First-principles data

Calculations on La$_2$GaCoO$_6$ (space group R$\bar{3}$) with DFT (PBEsol) (remark: without LO-TO splitting) yield a highest-frequency Γ mode without LO–TO splitting of 705 1/cm.
Calculations on GaAlS$_2$Se (space group Cm) (+1% equibiaxial strain in (100)) with rVV10 (remark: without LO-TO splitting) yield a highest-frequency Γ mode without LO–TO splitting of 470 1/cm.